HSE06 predicts that the (11-20) surface of AgCuI2 [P3m1] (10.8 Å film) has a calculated energy band gap of 2.71 eV.